compound  system  method  remark  result
amorphous SiO2 with 2.1 OSiMe3 and 2.1 OH per nm²  band of the antisymmetric Si-O stretch of O bonded to two Si (the highest in wavenumber of 3 such; one mode per cell), 1.5 nm² cell  PBEsol  one small patch, and a learned potential made the glass  bond length averaged over the stretching bonds 1.625 angstrom
otherwise H-covered Si(001)-2×1  band of the symmetric Si-H stretch of SiH2 bonded to Cl and Si (one mode per cell) at the reacting site after the step SiH2Cl2(g) → SiH2Cl* + Cl* (at the two atoms of one dimer (bare Si and bare Si)), 2.4 nm² cell  PBEsol  the product may have lower forms  bond length averaged over the stretching bonds 1.499 angstrom
β-Si₃N₄(0001) surface terminated with 6.0 NH₂ and 6.0 NH per nm²  band of the antisymmetric N-H stretch of NH2 bonded to Hf and Si (mixed with the N-H stretch of weakly hydrogen-bonded NH bonded to two Si; one mode per cell) at the reacting site after the step N-H* + Hf(NMe2)4 → N-Hf(NMe2)3* + HNMe2, simulation cell of 1.5 nm²  rev-vdW-DF2  the product may have lower forms  bond length averaged over the stretching bonds 1.026 angstrom
Ge(110) covered with hydrogen except at the reacting site  band of the antisymmetric Si-Cl stretch of Cl bonded to Si (one mode per cell) at the reacting site after the step SiH2Cl2(g) → SiHCl2* + H* (at two bonded surface atoms (bare Ge and bare Ge)), simulation cell of 1.4 nm²  r2SCAN+rVV10  the product may have lower forms  bond length averaged over the stretching bonds 2.056 angstrom; Cartesian interatomic force constant along the bond 14.4 eV/Å²